Computed values

low-density amorphous InGaZnO4 (5.53 g/cm³), Ga atom (bonded to 4 O; 3.44 Å from the defect) at an O vacancy holding two H (charge 0; as two H on metals; the missing O was bonded to 2 In and 2 Zn; nearest metals In at 2.0 Å, Zn at 2.2 Å, In at 2.3 Å, Zn at 2.5 Å and Zn at 3.5 Å) by r²SCAN (remark: not checked against measurements; a learned potential made the glass; with the core hole its sign may differ) → initial-state Ga 1s core-level shift (CLS) from the mean Ga binding energy in the defect-free film -0.28 eV, initial-state gallium 1s core-electron binding energy minus that of the same atom without the defect -0.02 eV